Calculations on P(Ga) in luzonite Ga₀.₇₅Al₀.₂₅As (alloy with an ordered atomic arrangement) with r²SCAN with HSE06 band edges (remark: such peaks were too low in GaN) yield an E_em (radiative h⁺ capture, initial charge 0) of 0.86 eV.

With r²SCAN with HSE06 band edges, we obtain for Ta(Al) in tetragonal ordered In₀.₅Al₀.₅P (P4̄m2) (remark: such peaks were too low in GaN) an E_em (radiative h⁺ capture, initial charge 0) of 1.00 eV.

Calculations on Ba(Al) in cubic ordered Ga₀.₂₅Al₀.₇₅P (P4̄3m) (alloy with an ordered atomic arrangement) with r²SCAN with HSE06 band edges + a polaron self-interaction correction (remark: such peaks were too low in GaN; this method missed its lab check on levels) yield an emission peak energy for radiative electron capture in charge state 0 of 0.92 eV.

With r²SCAN with HSE06 band edges, we obtain for Mn on Zr's site in Pb2ZrTiO6 (R3m) (remark: such peaks were too low in GaN; this method missed its lab check on levels) an E_em (radiative h⁺ capture, initial charge -1) of 0.82 eV.